KLiCdO2 (P3m1)
functional: HSEsol
calculated band-gap energy: 2.60 eV

tetragonal GaCuNi$_{2}$ (P4/mmm), shear strain of +4.5% between the [110] and [001] directions
functional: r2SCAN
nearest-neighbor distance averaged over all atoms: 2.449 Å
d$_{min}$(Ga–first shell): 2.449 Å
longest Ga–X distance (X = first-shell neighbor): 2.594 Å

monoclinic Ga$_{4}$In$_{2}$AuAgLa$_{2}$ (C2), (001)-plane biaxial strain: -1.6%
functional: vdW-DF-C09
DOS within ~0.2 eV of E$_{F}$: 0.321 states/eV per atom

rhombohedral ordered Hg$_{0.4}$Mg$_{0.6}$S (R3m)
functional: HSE06
calculated band-gap energy: 1.87 eV